{"formula": "MgHf2O5", "sg": "Cmcm", "case": "(001) surface, 5.2 Å film", "xc": "DFT (LDA)", "ionization energy [eV]": 5.64}
{"formula": "Al₃AsSb₂", "sg": "P3m1", "xc": "DFT-PBEsol", "G_Hill [GPa]": 30.36, "Young's modulus E in the Hill approximation [GPa]": 77.60, "elastic stiffness coefficient c11 [GPa]": 102.1, "elastic stiffness coefficient c12 [GPa]": 39.28}
{"formula": "vacancy-ordered double perovskite Cs₂PbCl₆", "sg": "Fm3̄m", "xc": "DFT-PBE", "a [Å]": 10.80, "mass density [g/cm3]": 3.611, "⟨d_NN⟩ [Å]": 2.847, "minimum atomic pair distance r_min [Å]": 2.569, "observed": "a = 10.44 Å (K2PtCl6 type (J1_1))"}
{"formula": "Cs₂TiPCl (112̄0) surface", "sg": "P6̄m2", "case": "4.3 Å thin film", "xc": "DFT-r2SCAN", "electron affinity [eV]": 1.92}
{"formula": "Ta₂AsP", "sg": "Imm2", "xc": "DFT-PBEsol", "remark": "doubtful: it includes the strain energy of another functional's geometry", "ΔE_f [eV atom⁻¹]": -0.80}
{"formula": "Ru", "sg": "Fm-3m", "xc": "PBEsol+D3(BJ)-ATM", "VRH Poisson's ratio": 0.250, "v_L (polycrystal) [km/s]": 7.118, "v_t (polycrystal) [km/s]": 4.107, "Debye temperature derived from elastic moduli [K]": 574.9, "observed": "Ru (A3, P63/mmc): Debye temperature = 580 K; Ru (hcp, P63/mmc): Poisson's ratio = 0.25 (298 K, annealed), longitudinal speed of sound = 6530 m/s, or 6.53 km/s (293 K), transverse speed of sound = 3740 m/s"}
{"formula": "Ti5Ga4", "sg": "P63/mcm", "case": "neutral Ga vacancy (8-fold site), 36-atom cell, Ga-rich", "xc": "PET-MAD-S 1.6 (machine-learned potential)", "formation energy [eV]": 1.13}
{"formula": "InGaO₃", "sg": "R3", "xc": "DFT-PBEsol", "ΔE_f [eV atom⁻¹]": -1.71}
{"formula": "Cu₄Br₃Cl", "sg": "P4̄3m", "xc": "DFT-r2SCAN", "conduction-band effective mass [mₑ]": 0.21}
{"formula": "matlockite PbFCl (100) surface", "case": "8.1 Å thin film", "xc": "DFT (LDA)", "ionization energy [eV]": 6.95}
{"formula": "mackinawite (FeS)", "case": "ultrathin sheet, 5 monolayers", "xc": "rVV10", "remark": "doubtful", "⟨d_NN⟩ [Å]": 2.184, "thickness excluding van der Waals radii [Å]": 22.60, "average interlayer spacing [Å]": 5.034}
{"formula": "δ-WN", "sg": "P-6m2", "case": "Nb substituting for W, 1 in 18", "xc": "DFT-PBEsol", "DOS within ~0.4 eV of E_F [states/eV per atom]": 0.493}